First-principles data

1. gaseous Sn(NCO)4, name: tetrakis(isocyanato)tin: ωB97X-D3(BJ) central atom–ligand distance d(Sn–N) 1.973 Å, smallest angle subtended at tin by two bonded nitrogen atoms 109 degrees, maximum N-Sn-N angle 110 degrees
2. second transition state in the aqueous cleavage of the Sn-N bond of Sn(OH)3-NHSn(OH)3 (a cluster model of the oxidised surface of a nitride of Sn) by HF with H3O⁺, 3 further explicit waters, etchant at 1 mol/L, its parts already together, a path on which the metal first binds the new group; at this point: Sn-N breaks: B3LYP-D4/C-PCM length of the Sn–N bond to the leaving group 3.272 Å, modulus of the imaginary frequency ω_i 171 cm^-1
3. the second transition state in the aqueous cleavage of the Sn-N bond of Sn(OH)3-NHSn(OH)3 (a cluster model of the oxidised surface of a nitride of Sn) by HF, 3 further explicit waters, etchant at 1 mol/L, a path on which the metal first binds the new group; at this point: Sn-N breaks: B3LYP-D4/C-PCM length of the Sn–N bond to the leaving group 3.204 Å, modulus of the imaginary frequency ω_i 119 cm^-1
4. gaseous Sn(NEtMe)2: PBE0-D3(BJ) distance from the central Sn to the ligand N atom 2.044 Å, q_IAO of the central Sn 0.66 e, net Bader charge on the Sn center 1.08 e
5. gaseous Sn(NEt2)2: PBE0-D3(BJ) distance from the central Sn to the ligand N atom 2.047 Å, q_IAO of the central Sn 0.65 e, net Bader charge on the Sn center 1.08 e